DFT results

GGA-PBEsol run on ordered In0.4Al0.6As (R3m, #160), (11-20) slab, 6.2 Å film finished: E_vac − E_CBM = 4.87 eV
GGA-PBEsol run on Pd2LiBi (P4/mmm), (110) surface, 9.7 Å film finished: average distance from each atom to its closest neighbor = 2.685 angstrom, film thickness (nucleus to nucleus) = 8.014 angstrom, minimum atomic pair distance r_min = 2.630 angstrom